DFT results

We ran HSE06 on ScRhZnCd3 in R3m (remark: doubtful: the cell and its end members may not have kept one structure) and found that its energy of mixing from ScRhZn4 and ScRhCd4 in the F-43m structure is 28.54 meV/atom. When ScRhZn3Cd in R3m is calculated with RPA@r²SCAN (remark: doubtful: the cell and its end members may not have kept one structure), the energy of mixing from ScRhZn4 and ScRhCd4 in the F-43m structure is 34.07 meV/atom.